[r2SCAN+rVV10] orthorhombic Ti₂CSi(100) (Pmn2₁, no. 31), 8.9 Å thick film: average DOS within approximately ±0.2 eV of the Fermi level = 0.399 states/eV per atom